Computed values

SevenNet-0 (machine-learned potential) run on double perovskite Sr2CuTeO6 finished: G_H = 28.18 GPa, VRH-averaged elastic modulus E = 77.81 GPa, second-order elastic constant C11 = 191.5 GPa, second-order elastic constant C12 = 76.46 GPa, second-order elastic constant C13 = 83.56 GPa, second-order elastic constant C33 = 125.4 GPa
LDA+U run on LiBiV4O12 [P-1], at 5 GPa finished: harmonic mean of the directional hole effective masses = 0.785 m0
r²SCAN run on MgSiO3 [Cm] finished: formation energy from the elements = -2.8 eV/atom; vs experimental value: MgSiO3 (enstatite, Pbca): formation enthalpy = -1545.1 kJ/mol (298 K)
GLLB-SC run on GeSi7C8 [P3m1] finished: calculated minimum direct band gap = 4.455 eV
PET-OMAD-S+D3(BJ) (machine-learned potential) run on ordered In0.2Ga0.8P [I-4m2] finished: compression modulus = 81 GPa
GGA-PBE run on ordered Ga0.5Al0.5N [P3m1], -0.8% biaxial strain in the (0001) plane finished: calculated minimum direct band gap = 2.736 eV
PET-OMAD-S (machine-learned potential) run on Pb3Sn [C2/m] (remark: doubtful) finished: atomic volume = 29 Å^3/atom
SevenNet-0 (machine-learned potential) run on NbCo2 [Fd-3m] finished: wavenumber of the lowest-lying optical phonon at the Brillouin zone centre (negative if imaginary) = 53.82 cm^-1
GGA-PBEsol run on GeSi2 [C2/m], +3% uniaxial strain along [100] finished: calculated minimum direct band gap = 0.166 eV
r²SCAN run on InBSb2 [R3m], at 4.5 GPa finished: dilatation ΔV/V = -6.910 %
r²SCAN run on Na4Br3Cl [Pm-3m], on the lattice of Ag4Br3Cl finished: average electron effective mass = 0.34 m0
GGA-PBE run on VMoS5 [I4mm], at 4 GPa finished: DOS within ~0.2 eV of E_F = 0.625 states/eV per atom